* amorphous InGaZnO4 (cooled at 270 K/ps), Ga atom (neighbours O at 1.86, 1.91, 1.96 and 2.01 Å; H at 1.71 Å; nearest metal Ga at 3.01 Å; 1.71 Å from the defect) at an O vacancy holding one H (charge +1; as H on metal; the missing O was bonded to 2 In and 2 Ga; nearest metals Ga at 1.8 Å, In at 2.1 Å, Ga at 2.3 Å, In at 2.5 Å and In at 3.6 Å): r²SCAN (remark: not checked against measurements; a learned potential made the glass; without the cell's charged background, about 0.2 eV higher per unit of positive charge; with the core hole its sign may differ) initial-state Ga 1s core-level binding energy shift relative to the Ga average in the defect-free film 0.56 eV, initial-state chemical shift of the Ga 1s XPS binding energy from the same atom's defect-free value 0.49 eV
* the gas-phase dissociative ionization e⁻ + Ru(allyl)Cl(CO)2 → Ru(allyl)(CO)2 + Cl⁺ + 2 e⁻: B2GP-PLYP-D3(BJ)//ωB97X-D3(BJ) (remark: not checked against measurements) reaction threshold energy from thermochemistry at 0 K 16.05 eV
* clean molybdenum (110) surface, reaction MoO2Cl2 → MoO2Cl2* (between the inhibitors) at a full inhibitor layer of C6H6 (bound by C6H6 → C6H5* + ½ H2; 2.6 per nm²), 1.54 nm² supercell: r²SCAN+rVV10 (remark: not checked against measurements; the inhibitors move aside, over an unknown barrier) reaction energy from the separated reactants to the adsorbed products -2.18 eV
* h-ZrRuP (P-62m), r2SCAN structure: r²SCAN+SOC + Boltzmann transport with a constant relaxation time (remark: the same calculation in r2SCAN missed its lab check on Hall coefficients for a constant mean free path; a component's sign depends on the scattering that is assumed; so anisotropic that a polycrystal's value can lie far from the mean) ordinary Hall effect (OHE) coefficient in a weak a-axis magnetic field at 295 K (negative for electrons) -0.876 ×10⁻¹⁰ m³/C, ordinary Hall coefficient R_0 in the low-field limit (T = 295 K, H ∥ c, negative for electrons) 18.4 ×10⁻¹⁰ m³/C, low-field ordinary Hall constant at 295 K, averaged over field directions (positive if hole-like) 5.56 ×10⁻¹⁰ m³/C